formula  space group  case  theory  remark  result
Ni2In3  P-3m1  Cu at the In position (11-fold site), 1 out of 18  DFT-HSE06  doubtful: the average over energy may be far from the value at the Fermi level itself, and can even change the other way  density of states within about 0.4 eV of the Fermi level 0.279 states/eV per atom
LuAlSi  Cmcm  (110)-oriented surface, 14.7 Å slab  optB88-vdW  doubtful: it includes the strain energy of another functional's geometry  surface energy 1.57 J/m²